K₂RuOsO₂Cl₈ (space group No. 2) by OFR2 → density of electronic states g(E) within roughly 0.4 eV on either side of the Fermi level 0.491 states/eV per atom, spin polarization near EF -42.26 %, highest spin moment of any atom 1.170 μB
Ca₂Ir₃O₈ (space group No. 166) by OFR2 → density of electronic states g(E) within roughly 0.4 eV on either side of the Fermi level 0.573 states/eV per atom
Zr₃Ti₃Ge₂Si (space group No. 157) by r²SCAN → density of electronic states g(E) within roughly 0.4 eV on either side of the Fermi level 0.644 states/eV per atom
Rh3NiB2 (space group C2/m) by HSE12s → density of electronic states g(E) within roughly 0.4 eV on either side of the Fermi level 0.412 states/eV per atom
Rb₂WClBr₅ (space group No. 107), I_Br center (site 1 of 2), 1/20 substitution by r2SCAN-L → density of electronic states g(E) within roughly 0.4 eV on either side of the Fermi level 0.836 states/eV per atom
La₄Pt₃Ag (space group No. 25) by BEEF-vdW → density of electronic states g(E) within roughly 0.4 eV on either side of the Fermi level 0.836 states/eV per atom
CaNi3O4 (space group Pm-3n), neutral Ni vacancy, 32-atom cell by r²SCAN → density of electronic states g(E) within roughly 0.4 eV on either side of the Fermi level 0.183 states/eV per atom, spin polarization near EF -27.36 %, total magnetization of the cell 3.784 μB, highest spin moment of any atom 1.146 μB
PdAu₃In₂ (space group No. 12) by GGA-PBEsol → density of electronic states g(E) within roughly 0.4 eV on either side of the Fermi level 0.310 states/eV per atom, modulus of rigidity (Hill average) 19.38 GPa, VRH Young's modulus 54.88 GPa, VRH Poisson's ratio 0.416, polycrystalline P-wave velocity 3.091 km/s, speed of sound (shear waves, polycrystal) 1.171 km/s
WPd₇Pt (space group No. 44) by r²SCAN → density of electronic states g(E) within roughly 0.4 eV on either side of the Fermi level 0.751 states/eV per atom, formation energy referenced to the I4/mmm phases of WPt₈ and WPd₈ -8.148 meV/atom
Nb₆RhAu (space group No. 200), neutral V_Au center, calculated in a cell of 32 atoms by BEEF-vdW → density of electronic states g(E) within roughly 0.4 eV on either side of the Fermi level 1.057 states/eV per atom
Nb₆VPt (space group No. 139) by r2SCAN+SOC → density of electronic states g(E) within roughly 0.4 eV on either side of the Fermi level 0.885 states/eV per atom
Zr2PtPdGa2 (space group P-6m2), neutral Pt-on-Zr antisite, 36-atom cell by r²SCAN → density of electronic states g(E) within roughly 0.4 eV on either side of the Fermi level 0.558 states/eV per atom
LaCoAl (space group No. 57), Ir_Co center, 1/8 substitution by r2SCAN-L → density of electronic states g(E) within roughly 0.4 eV on either side of the Fermi level 0.735 states/eV per atom
Ba₂Pt₃Ga (space group No. 25), Ge_Ga center, 1/4 substitution by DFT-LDA → density of electronic states g(E) within roughly 0.4 eV on either side of the Fermi level 0.504 states/eV per atom
Ag₂Te₂Se (space group No. 2), Cl_Te center, 1/14 substitution by HSE → density of electronic states g(E) within roughly 0.4 eV on either side of the Fermi level 0.394 states/eV per atom
Zr₂TeSe (space group No. 26) by r²SCAN → density of electronic states g(E) within roughly 0.4 eV on either side of the Fermi level 0.395 states/eV per atom, modulus of rigidity (Hill average) 48.76 GPa, VRH Young's modulus 124.5 GPa, highest Γ-point phonon frequency of the simulation cell 231.0 cm^-1, VRH Poisson's ratio 0.276, polycrystalline P-wave velocity 4.732 km/s
La₂Pt₄Al₃Sn (space group No. 115) by rVV10 → density of electronic states g(E) within roughly 0.4 eV on either side of the Fermi level 0.588 states/eV per atom
1T-TaS2 (space group P-3m1), Ru substituting for Ta, 1 in 9 by HSE12s+SOC → density of electronic states g(E) within roughly 0.4 eV on either side of the Fermi level 0.326 states/eV per atom
ZrPtGa₂ (space group No. 62), neutral V_Pt center, calculated in a cell of 32 atoms by SOGGA11 → density of electronic states g(E) within roughly 0.4 eV on either side of the Fermi level 0.332 states/eV per atom
MgLaPd2Ga (space group I-4m2), Zr substituting for La, 1 in 5 by r2SCAN+SOC → density of electronic states g(E) within roughly 0.4 eV on either side of the Fermi level 0.540 states/eV per atom
LuCr4Al8 (space group I4/mmm), neutral H interstitial, 26-atom cell by GGA-PBEsol → density of electronic states g(E) within roughly 0.4 eV on either side of the Fermi level 0.702 states/eV per atom, spin polarization near EF -0.16 %, highest spin moment of any atom 0.210 μB
Ca2Zn4InGa3 (space group P-4m2), neutral Zn vacancy (site 1 of 3), 30-atom cell by r2SCAN+rVV10 → density of electronic states g(E) within roughly 0.4 eV on either side of the Fermi level 0.348 states/eV per atom
Sr₃Zn₂Sn₂ (space group No. 71), neutral V_Sr center (12-fold site), calculated in a cell of 35 atoms by r²SCAN → density of electronic states g(E) within roughly 0.4 eV on either side of the Fermi level 0.484 states/eV per atom
Cr3Si-type trimolybdenum silicide, W_Si center, 1/8 substitution by HSE → density of electronic states g(E) within roughly 0.4 eV on either side of the Fermi level 0.460 states/eV per atom
WC-type molybdenum mononitride (space group No. 187), Br_N center, x_Br = 5.56% by GGA-PBEsol → density of electronic states g(E) within roughly 0.4 eV on either side of the Fermi level 0.558 states/eV per atom
Nb₃SiN (space group No. 63), neutral V_N center, calculated in a cell of 30 atoms by r2SCAN+SOC → density of electronic states g(E) within roughly 0.4 eV on either side of the Fermi level 0.441 states/eV per atom
Ti5Pt3 (space group P-4m2) by HSE → density of electronic states g(E) within roughly 0.4 eV on either side of the Fermi level 0.501 states/eV per atom
V₄C₂Si (space group No. 63) by GGA-PBEsol → density of electronic states g(E) within roughly 0.4 eV on either side of the Fermi level 0.590 states/eV per atom
ZrNbAlC (space group No. 186) by GGA-PBEsol → density of electronic states g(E) within roughly 0.4 eV on either side of the Fermi level 0.353 states/eV per atom
Nb3Ru5B2 (space group P4/mbm), P substituting for B, 1 in 8 by r2SCAN+D3(BJ) → density of electronic states g(E) within roughly 0.4 eV on either side of the Fermi level 0.405 states/eV per atom
CuMnSeTe (space group No. 8), neutral Se_Te center, calculated in a cell of 32 atoms by r²SCAN → density of electronic states g(E) within roughly 0.4 eV on either side of the Fermi level 0.474 states/eV per atom, spin polarization near EF -1.00 %, total magnetization of the cell 0.413 μB, highest spin moment of any atom 4.220 μB
Sr₃MgAl₈ (space group No. 160), neutral V_Mg center, calculated in a cell of 48 atoms by GGA-PBEsol → density of electronic states g(E) within roughly 0.4 eV on either side of the Fermi level 0.536 states/eV per atom